formula; space group; system; method; remark; result
ZrAl4C4; P-3m1; -; DFT-r2SCAN; -; "dimensionless electron–phonon coupling (EPC) strength λ 0.23; percentage of the electron-phonon coupling constant λ from the three lowest branches 20 %; Tc 0.00 K; anisotropic superconducting transition temperature 0.15 K; phonon-enhanced Sommerfeld coefficient 2.8 mJ/(K² mol of formula units); spin-summed density of states at the Fermi energy 0.11 per eV per atom"
BaAu2SnS4; C2221; at 300 K; r²SCAN+rVV10; -; "phonon thermal conductivity (κph) 1.2 W m⁻¹ K⁻¹; lattice thermal conductivity without isotope scattering 1.2 W m⁻¹ K⁻¹; κph with boundary scattering for 100 nm grains 0.87 W m⁻¹ K⁻¹; phonon thermal diffusivity 0.80 mm²/s; isochoric volumetric heat capacity 1.52 MJ/(m³ K); heat-capacity-weighted anharmonic linewidth (% of frequency) 2.4"
HfP2S6; Fdd2; -; DFT-r2SCAN; -; "n (E ∥ a) 1.998; n (E ∥ b) 2.167; n (E ∥ c) 2.380"
NaScSi2O6; C2/c; electron carriers; r²SCAN with spin–orbit coupling; The electrons are so heavy that they may hop rather than move in bands, which the calculation assumes; "Seebeck coefficient α for a doping density of 1e+18/cm³ at 600 K -825 μV/K; Seebeck coefficient α for a doping density of 1e+19/cm³ at 600 K -627 μV/K; Seebeck coefficient α for a doping density of 1e+20/cm³ at 600 K -428 μV/K; Seebeck coefficient α for a doping density of 1e+21/cm³ at 600 K -230 μV/K"
In2SiO5; Pnnm; -; DFT-r2SCAN; -; "averaged In self-IFC 300 N/m; averaged Si self-IFC 666 N/m; averaged O self-IFC 273 N/m"
ScAl2F9; P-3m1; holes; HSE06 with spin–orbit coupling; -; "Seebeck coefficient α for a doping density of 1e+18/cm³ at 300 K 807 μV/K; Seebeck coefficient α for a doping density of 1e+19/cm³ at 300 K 609 μV/K; Seebeck coefficient α for a doping density of 1e+20/cm³ at 300 K 411 μV/K; Seebeck coefficient α for a doping density of 1e+21/cm³ at 300 K 214 μV/K"
Eu5Ru2O12; C2/m; at 600 K; DFT-r2SCAN; -; "ω at 50% κph accumulation (100 nm grains) 72 cm-1; ω at 90% κph accumulation (100 nm grains) 289 cm-1"
Mg2CdO3; Cc; -; DFT-r2SCAN; -; "frequency-pressure slope of the highest phonon mode 8.1 cm-1/GPa; Grüneisen parameter γi of the highest-wavenumber mode 1.70; minimum mode Grüneisen parameter γ_min (ω ≥ 50 cm-1) -1.3; B0 118 GPa"